First-principles data

- Ti₆AlInO₂ in Amm2: SevenNet-0 (machine-learned potential) transverse speed of sound in a polycrystal 2.864 km/s, elastic Debye temperature 391.8 K
- KCuSe in P63/mmc, Br substituting for Se, 1 in 8: HSE06 (remark: doubtful: it includes the strain energy of another functional's geometry) substitution energy 1.6 eV
- zinc metasilicate (ZnSiO₃) in Pnma, (100) facet, 9.8-Å-thick slab: r2SCAN electron affinity 3.4 eV
- Sr3Ca2Sb3 in P63/mcm, Sc substituting for Ca, 1 in 8: HSE06 (remark: doubtful: it includes the strain energy of another functional's geometry) substitution energy 1.2 eV
- GaAl₅N₄P₂ in P3m1, germanium dopant on a phosphorus site (next to 4 Al), 1 out of 8: MS1 (remark: doubtful: it includes the strain energy of another functional's geometry) substitution energy 2.1 eV
- B₂S₂O₉ in C2: r2SCAN+D4 volume 11 Å³/atom
- Fe in Fm-3m, (111) surface, 5.9 Å film: LDA computed band gap 0.0 eV; vs lab value: bulk Fe (phase not stated): band gap 0 eV (a metal, no gap)
- AlGaP₂S₆Se₂ in P1: PET-MAD-S 1.6+D3(BJ) (machine-learned potential) energy of mixing from AlPS3Se and GaPS3Se in the P1 structure 0.061 meV/atom
- Co₄ZnGa₃ in P4/mmm, neutral gallium-on-cobalt antisite defect (next to 4 Ga and 4 Zn), 32-atom supercell, elemental reference states: PBEsol defect formation energy 1.2 eV
- Ta2GaC MAX phase in P63/mmc, Zr substituting for Ta, 1 in 16: r2SCAN density of states within about 0.4 eV of the Fermi level 0.335 states/eV per atom
- cesium hexachlororuthenate(IV) (Cs₂RuCl₆) in Fm3̄m, (110) facet, 14.3-Å-thick slab: r2SCAN electron affinity 5.8 eV
- Fe₄NiAl₅ in P4/mmm, gold dopant on a nickel site, 1 out of 4: PBEsol (remark: doubtful) net spin moment of the cell 8.783 μB